Computed values

* elementary step CHOH* + * → COH* + H* on θ-CuAl2(001) with Al termination: harmonic transition-state theory on RPBE//rev-vdW-DF2 log10 of the forward rate constant in s⁻¹ (200 °C) -2.5, log10 of the forward rate constant in s⁻¹ (300 °C) 0.4, log10 of the forward rate constant in s⁻¹ (400 °C) 2.4, log10 of the backward rate constant in s⁻¹ (300 °C, per site at unit coverages) 5.8
* dried amorphous SiO2, with strained, exposed Si and 1.4 free OH per nm², (dimethylamino)trimethylsilane adsorbed, 1.45 nm² cell, gas at 10 Pa: transition-state theory on ωB97M-V//r2SCAN+rVV10 (remark: not checked against measurements; one patch of a glass that a learned potential made; the slab has a lower form) log10 of the equilibrium fractional coverage by the intact molecule, ignoring reactions (250 °C) 0.0